Simulation summary

orthorhombic MnAlF5 (manganese aluminum fluoride) in Cmcm, No. 63 by DFT (PBE) → largest site-resolved magnetic moment 4.10 μ_B, magnetisation μ0M 0.00 T, energy advantage of parallel spin alignment over the best alternative arrangement -6 meV per magnetic atom [measured: MnAlF5 (phase not stated): ordered moment 4.05 μB (for Mn, 1.2 K)]
monoclinic RbAuSe2 (rubidium gold selenide) in C2/c, No. 15 by HSEsol → calculated band gap 1.67 eV
cubic intermetallic NbCd3 in Pm-3m, No. 221 by DFT (r2SCAN) → formation energy per atom 0.10 eV/atom
triclinic MnV3O(OH)10·H2O in P1, No. 1 by r²SCAN+U+rVV10 → calculated density 3.19 g cm⁻³, signed distance to the hull of all other phases (positive above) 16 meV atom⁻¹